[TASK] C-on-Si substitutional center near the interface of SiO2 with the polar basal planes of 4H-SiC, 5.8 Å into the 4H-SiC from interface 1, the Si face, (0001), of 4H-SiC against SiO2 (remark: one site in one model; shallow levels aren't counted): stable charge across the gap of 4H-SiC = 0.00 e